r2SCAN predicts that Sr2RuGa (space group R3m) has a phonon-limited basal-plane resistivity at room temperature of 20.43 μΩ·cm, a c-axis ρ_e-ph at room temperature of 38.50 μΩ·cm, an e-ph coupling constant of 0.338 and a conduction-electron mean free path at room temperature of 8.604 nm.
r2SCAN gives Co2AlGa2 (space group P-3m1) a phonon-limited basal-plane resistivity at room temperature of 17.28 μΩ·cm, a c-axis ρ_e-ph at room temperature of 19.55 μΩ·cm, an e-ph coupling constant of 0.348 and a conduction-electron mean free path at room temperature of 5.222 nm.